Calculated properties

According to DFT-r2SCAN, Ti3NiAl2O in Fd-3m has an absorptive part of the interband relative permittivity at 0.5 eV of 61, an absorptive part of the interband relative permittivity at 0.75 eV of 70, an absorptive part of the interband relative permittivity at 1 eV of 28, an absorptive part of the interband relative permittivity at 1.25 eV of 23, an absorptive part of the interband relative permittivity at 1.5 eV of 25 and an absorptive part of the interband relative permittivity at 2 eV of 18.

At the DFT-r2SCAN level, Sc5Pt4Al in P4/mmm shows an absorptive part of the interband relative permittivity at 3 eV of 6.2 and an absorptive part of the interband relative permittivity at 5 eV of 17.

At the DFT-r2SCAN level, Ba2GaNbO6 in R-3m shows a Nb 4d orbital occupancy per atom of 2.6, a centroid of the occupied Nb 4d PDOS (E_VBM = 0) of -3.48 eV, an O 2p orbital occupancy per atom of 5.1 and a centroid of the occupied O 2p PDOS (E_VBM = 0) of -1.89 eV.

According to DFT-r2SCAN, Ni2Ir in P-3m1 has a density of states at the Fermi level of 1.07 per eV per atom.

According to DFT-r2SCAN, Ti4MoPd in P4/mmm has a Ti 3d orbital occupancy per atom of 2.9, an occupied Ti 3d band centre relative to EF of -1.26 eV, a Mo 4d orbital occupancy per atom of 5.5, an occupied Mo 4d band centre relative to EF of -1.84 eV, a Pd 4d orbital occupancy per atom of 9.2 and an occupied Pd 4d band centre relative to EF of -4.01 eV.

At the r2SCAN+rVV10 level, C15H8O4 in P-1 shows a formation energy from the elements of -0.23 eV/atom.

At the r2SCAN+rVV10 level, BaAuAmSe3 in Cmcm shows a dNN(Au–Se) of 2.59 Å, a dNN(Am–Se) of 2.90 Å and a dNN(Ba–Se) of 3.24 Å.

At the r2SCAN+U+rVV10 level, K2VCl4F in P4/mmm shows a cell volume per atom of 24.9 Å3/atom.

According to DFT-r2SCAN, Fe4Rh5Cu in P4/mmm has a cell volume per atom of 13.3 Å3/atom.

According to DFT-r2SCAN, CuTi(PO4)2 in P2_1/m has a shear modulus G of 37.0 GPa, a Young's modulus E of 84.5 GPa, a Poisson's coefficient ν of 0.14, a ρ_calc of 3.55 g/cm3, a bulk modulus of 38.4 GPa and an elastic anisotropy (universal index) of 3.1.

At the DFT-r2SCAN level, Ti3Pd2Si3 in Cmcm shows a worst-axis ρ0λ of 25.1 ×10⁻¹⁶ Ω m².

According to r2SCAN+rVV10, MnGeS3 in P2_1/c has a 46 component of the elastic stiffness tensor in Voigt notation of -0.6 GPa.